DFT results

Ta3Nb5AlGaGe2 (P1) / r²SCAN / theoretical band gap: 0.00 eV
In3AlN4 (P-43m), (001) in-plane biaxial strain of -1% / r²SCAN / theoretical smallest direct gap: 0.907 eV
germanium monoxide (GeO) (Pmn21) / evGW@r2SCAN / theoretical smallest direct gap: 2.926 eV
L12 TiPd3, (001) in-plane biaxial strain of -1% / MEAM (force field) (remark: without LO-TO splitting) / highest zone-center phonon frequency: 264 cm⁻¹